Simulation summary

crystal	symmetry	system	functional	cell volume per atom [Å³ per atom]
Ba2SnPbO6	C2/m	-1% uniaxial strain along [100]	PBEsol+D3(BJ)	14.8